Computed values

1. LiSiB₆ (Cmce, #64): DFT (r2SCAN) computed minimum direct band gap 2.42 eV
2. PbPa2MoO8 (Cmmm): hybrid DFT (HSE06) computed minimum direct band gap 2.05 eV
3. RaAg2SnSe4 (I222): hybrid DFT (HSE06) computed minimum direct band gap 1.29 eV, computed SOC-corrected band gap 1.00 eV, computed minimum direct band gap with spin-orbit coupling 1.29 eV
4. Ga₃O₃N (P1, #1): DFT (r2SCAN) computed minimum direct band gap 1.65 eV
5. KBS₄O₁₂Cl₄ (Cc, #9): hybrid DFT (HSE06) computed minimum direct band gap 6.61 eV, computed SOC-corrected band gap 6.59 eV
6. RbZnMnCl₅ (C2/c, #15): hybrid DFT (HSE06) computed minimum direct band gap 5.16 eV
7. CsSbCl₄F₂ (P4₂/m, #84): hybrid DFT (HSE06) computed minimum direct band gap 3.70 eV, computed SOC-corrected band gap 3.70 eV, computed minimum direct band gap with spin-orbit coupling 3.70 eV
8. KLi₂RhF₆ (C2/c, #15): hybrid DFT (HSE06) computed minimum direct band gap 4.61 eV, computed SOC-corrected band gap 4.47 eV